Simulation summary

At the DFT-PBEsol level, epsilon-tantalum mononitride in P-62m shows a ΔHf of -1.4 eV per atom. In experiments on TaN (B35 type, P6/mmm), the formation enthalpy is -59 kcal/mol (298 K).